{"compound": "(010)-oriented monoclinic Rb2Se5 surface", "space_group": "#12", "system": "12.7 Å film", "method": "HSE12", "ionization potential [eV]": 4.80}
{"compound": "HgTl4S2", "space_group": "P-1", "system": "(100) surface, 15.5 Å film", "method": "HSE06 hybrid DFT", "ionization potential [eV]": 4.58}
{"compound": "(100)-oriented orthorhombic Mg2Zn3S5 surface", "space_group": "#44", "system": "5.8 Å film", "method": "r2SCAN meta-GGA", "ionization potential [eV]": 6.30}
{"compound": "(100)-oriented tetragonal AgCd2AlS4 surface", "space_group": "#121", "system": "5.7 Å film", "method": "DFT-LDA", "ionization potential [eV]": 6.12}
{"compound": "(11-20)-oriented rhombohedral Na4CdAs2 surface", "space_group": "#166", "system": "12.8 Å film", "method": "HSE06 hybrid DFT", "ionization potential [eV]": 3.95}
{"compound": "As2Se3", "space_group": "C2/m", "system": "sheet, 1 layer", "method": "HSE06@PBE", "ionization potential [eV]": 5.34}
{"compound": "rhombohedral NpO2F2", "space_group": "#166", "system": "nanosheet, 1 layer", "method": "rVV10", "ionization potential [eV]": 7.41}
{"compound": "Ge3Si", "space_group": "I-42d", "system": "(110) surface, 7.9 Å film, hydrogen-capped", "method": "DFT (PBEsol)", "ionization potential [eV]": 4.46}
{"compound": "LaTaN2O", "space_group": "P21/m", "system": "(010) surface, 3.9 Å film", "method": "r2SCAN+D3(BJ)-ATM", "ionization potential [eV]": 4.36}
{"compound": "(100)-oriented monoclinic K2CdCl4 surface", "space_group": "#12", "system": "17.2 Å film", "method": "DFT (PBEsol)", "ionization potential [eV]": 6.00}
{"compound": "Ca2SnS4", "space_group": "Pbam", "system": "(100) surface, 14.1 Å film", "method": "HSE06 hybrid DFT", "ionization potential [eV]": 6.03}
{"compound": "TlOCl", "system": "S substituting for Cl in a sheet, 1 in 8", "method": "DFT (PBEsol)", "remark": "doubtful", "ionization potential [eV]": 7.19}
{"compound": "(010)-oriented monoclinic double perovskite Sr2InNbO6 surface", "system": "8.6 Å film", "method": "DFT (PBEsol)", "ionization potential [eV]": 5.78}
{"compound": "(11-20)-oriented rhombohedral In3Ga2P4Sb surface", "space_group": "#160", "system": "4.1 Å film", "method": "HSE06 hybrid DFT", "ionization potential [eV]": 5.80}
{"compound": "AsP5", "system": "neutral P-site vacancy (site 4 of 5) in a sheet, 30-atom cell", "method": "BEEF-vdW", "remark": "doubtful", "ionization potential [eV]": 5.54}
{"compound": "(010)-oriented monoclinic Cu2ZnSiO4 surface", "space_group": "#12", "system": "7.0 Å film", "method": "HSE12", "ionization potential [eV]": 5.77}